Calculated properties

Formula  Symmetry  Functional  Remark  ΔH_f [eV/atom]
Ni2Co7  Immm  r²SCAN+rVV10  doubtful: it includes the strain energy of another functional's geometry  -0.01
beta-Fe₂O₅P  -  r2SCAN  not the ground state  -2.02